{"formula": "α-cristobalite SiO2(101) with 4.9 single silanols per nm²", "case": "band of the bend of OH bonded to Ga and Si (one mode per cell) at the reacting site after the step O-H* + GaMe3 → O-GaMe2* + CH4, 1.6 nm² cell", "xc": "rev-vdW-DF2", "remark": "not checked against measurements; the product may have lower forms", "surface-normal component of the infrared intensity per cell [km/mol]": 55}
{"formula": "Si(100)-(2×1), with one OH and one H on each dimer, and every OH on the same side of the row", "case": "band of the bend of SiH bonded to three Si (4 modes per cell) at the reacting site before the step O-H* + MoO2Cl2 → O-MoO2Cl* + HCl, 1.2 nm² cell", "xc": "r²SCAN+rVV10", "remark": "not checked against measurements; this method's intensities are noisy on Si and Ge, and weak ones by twofold or more", "surface-normal component of the infrared intensity per cell [km/mol]": 0.6}